Simulation summary

monoclinic HfO2, complex formed by interstitial copper and magnesium replacing hafnium (Cu_i–Mg_Hf), charge +2, spin 1/2, about C1 symmetry, nucleus: O with 1 Cu at 1.81 Å, 2 Hf at 2.17 to 2.27 Å and 1 Mg at 2.23 Å, 2.71 Å from the atom with the most spin
functional: DD-PBE0 on HSE06 geometries
¹⁷O A_iso: -14.9 MHz
axial component of the ¹⁷O hyperfine tensor, (A∥ − A_iso)/2: -8.65 MHz
¹⁷O quadrupolar coupling constant CQ: -7.37 MHz
N↑ − N↓ in the atom's Voronoi cell: 0.049 electrons

α-Al2O3, interstitial molybdenum (Mo_i), charge +1, spin 1/2, about Ci symmetry, nucleus: O with 4 Al at 1.87 to 2.17 Å and 1 Mo at 2.12 Å, 2.12 Å from the atom with the most spin, mean of 2 alike
functional: DD-PBE0 on HSE06 geometries
¹⁷O A_iso: -1.33 MHz
axial component of the ¹⁷O hyperfine tensor, (A∥ − A_iso)/2: -5.41 MHz
¹⁷O quadrupolar coupling constant CQ: -1.18 MHz
N↑ − N↓ in the atom's Voronoi cell: 0.042 electrons

HfZrO4 in Pc, complex formed by nitrogen replacing oxygen and fluorine replacing oxygen (N_O–F_O), polar orthorhombic phase, Hf and Zr in alternate (001) planes, charge +1, spin 1/2, on the O site with 1 Hf and 2 Zr at a mean 2.11 Å and the O site with 2 Hf and 1 Zr at a mean 2.11 Å, about C1 symmetry, nucleus: O with 2 Hf at 2.14 to 2.23 Å and 2 Zr at 2.14 to 2.26 Å, 2.79 Å from the atom with the most spin
functional: DFT-HSE06
remark: this charge is never the stable one
¹⁷O A_iso: -10.7 MHz
axial component of the ¹⁷O hyperfine tensor, (A∥ − A_iso)/2: -4.18 MHz
¹⁷O quadrupolar coupling constant CQ: -1.56 MHz
asymmetry parameter of the electric-field-gradient (EFG) tensor: 0.30
N↑ − N↓ in the atom's Voronoi cell: 0.025 electrons
Ns↑ − Ns↓ in the atom's PAW sphere: 0.001 electrons

rutile GeO2, complex formed by silicon replacing germanium and nitrogen replacing oxygen (Si_Ge–N_O), charge 0, spin 1/2, about C2v symmetry, nucleus: O with 3 Ge at 1.87 to 1.92 Å, 2.72 Å from the atom with the most spin, mean of 4 alike
functional: DFT-HSE06
¹⁷O A_iso: -6.04 MHz
axial component of the ¹⁷O hyperfine tensor, (A∥ − A_iso)/2: -3.02 MHz
¹⁷O quadrupolar coupling constant CQ: 7.87 MHz
asymmetry parameter of the electric-field-gradient (EFG) tensor: 0.05
N↑ − N↓ in the atom's Voronoi cell: 0.016 electrons
Ns↑ − Ns↓ in the atom's PAW sphere: 0.001 electrons

m-ZrO2, complex formed by an oxygen-site vacancy and scandium replacing zirconium (V_O–Sc_Zr), charge 0, spin 1/2, on the O site with 3 Zr at a mean 2.09 Å, about C1 symmetry, nucleus: O with 4 Zr at 2.11 to 2.28 Å, 4.97 Å from the atom with the most spin
functional: r²SCAN on HSE06 geometries
remark: in a test radical the isotropic part was over 25% off the all-electron value
¹⁷O A_iso: -6.90 MHz
axial component of the ¹⁷O hyperfine tensor, (A∥ − A_iso)/2: -1.32 MHz

rock-salt MgO, complex formed by a magnesium-site vacancy and gallium replacing magnesium (V_Mg–Ga_Mg), charge +1, spin 1, about C2v symmetry, nucleus: O with 5 Mg at 2.14 to 2.23 Å, with the most spin, mean of 2 alike
functional: r²SCAN on HSE06 geometries
remark: in a test radical the isotropic part was over 25% off the all-electron value
¹⁷O A_iso: -39.4 MHz
axial component of the ¹⁷O hyperfine tensor, (A∥ − A_iso)/2: -47.4 MHz

ZnO (zinc monoxide), Tc at the Zn position, charge +1, spin 2, about Cs symmetry, nucleus: O with 3 Zn at 2.02 to 2.04 Å and 1 Tc at 2.05 Å, 2.05 Å from the atom with the most spin
functional: PBEsol on HSE06 geometries
¹⁷O A_iso: -0.62 MHz
axial component of the ¹⁷O hyperfine tensor, (A∥ − A_iso)/2: 2.22 MHz
¹⁷O quadrupolar coupling constant CQ: -1.07 MHz
N↑ − N↓ in the atom's Voronoi cell: 0.124 electrons

cubic Y2O3, complex formed by an oxygen-site vacancy and germanium replacing yttrium (V_O–Ge_Y), charge 0, spin 1/2, on the Y site with 6 O at a mean 2.28 Å, about C1 symmetry, nucleus: O with 1 Ge at 1.92 Å and 3 Y at 2.31 to 2.44 Å, 1.92 Å from the atom with the most spin
functional: DFT-HSE06
remark: this charge is never the stable one
¹⁷O A_iso: -14.9 MHz
axial component of the ¹⁷O hyperfine tensor, (A∥ − A_iso)/2: -7.66 MHz
¹⁷O quadrupolar coupling constant CQ: -3.18 MHz
asymmetry parameter of the electric-field-gradient (EFG) tensor: 0.40
N↑ − N↓ in the atom's Voronoi cell: 0.042 electrons
Ns↑ − Ns↓ in the atom's PAW sphere: 0.002 electrons

rutile TiO2 in P42/mnm, Y on Ti's site, charge 0, spin 1/2, about C1 symmetry, nucleus: O with 3 Ti at 1.92 to 2.05 Å, 2.75 Å from the atom with the most spin
functional: PBEsol on HSE06 geometries
¹⁷O A_iso: -2.92 MHz
axial component of the ¹⁷O hyperfine tensor, (A∥ − A_iso)/2: -5.57 MHz
N↑ − N↓ in the atom's Voronoi cell: 0.035 electrons

hafnon (HfSiO4), complex formed by phosphorus replacing silicon and fluorine replacing oxygen (P_Si–F_O), charge -1, spin 1/2, about C1 symmetry, nucleus: O with 1 Si at 1.66 Å and 2 Hf at 2.07 to 2.28 Å, 2.87 Å from the atom with the most spin
functional: DFT-HSE06
remark: this charge is never the stable one
¹⁷O A_iso: -12.8 MHz
axial component of the ¹⁷O hyperfine tensor, (A∥ − A_iso)/2: -1.91 MHz
¹⁷O quadrupolar coupling constant CQ: 3.24 MHz
asymmetry parameter of the electric-field-gradient (EFG) tensor: 0.81
N↑ − N↓ in the atom's Voronoi cell: 0.015 electrons
Ns↑ − Ns↓ in the atom's PAW sphere: 0.001 electrons